DFT results

## Cd5S3Se2 (R3m), (11-20) slab, thickness t = 8.5 Å
revPBE+D3 results
electron affinity (EA): 4.06 eV

## BaCdSbF (P4/nmm), (100) slab, thickness t = 4.6 Å
rev-vdW-DF2 results
electron affinity (EA): 3.35 eV

## cubic Ag2O, (111) slab, thickness t = 11.1 Å
LAK results
electron affinity (EA): 4.62 eV

## Ga4GeS8 (C2/m), (110) surface, 3.5 Å film
DFT-r2SCAN results
remark: doubtful: the cells may differ in a second way, such as a distortion that only some of them made, so their differences needn't come from the stated change
electron affinity (EA): 4.99 eV

## TaVO5 (P2_1/m), (010) slab, thickness t = 9.3 Å
MS2 results
electron affinity (EA): 5.12 eV

## CdTe, (110) slab, thickness t = 4.5 Å
DFT (LDA) results
electron affinity (EA): 3.60 eV
observed: CdTe (F-43m): electron affinity 4.5 eV (300 K)

## wurtzite SiGe, (10-10) slab, H-passivated thin film, t = 6.8 Å
DFT-PBE results
electron affinity (EA): 3.51 eV

## In3GaTe2Se2 (C2), (100) surface, 8.1 Å film
DFT-r2SCAN results
remark: doubtful: the cells may differ in a second way, such as a distortion that only some of them made, so their differences needn't come from the stated change
electron affinity (EA): 4.46 eV